| crystal | case | functional | remark | stable charge state at the a-La2O3 VBM [e] | q at E_F = E_CBM of amorphous La2O3 [e] |
|---|---|---|---|---|---|
| an O vacancy near the interface of amorphous La2O3 on amorphous HfO2 | 3.5 Å into the amorphous La2O3 from interface 2, at a site bonded to 4 La | HISS | one site in one model; shallow levels aren't counted; a nearby site is lower; a lower state of another sort isn't counted; includes a wider rearrangement of the stack; a lower structure may be missing | 2 | 0.00 |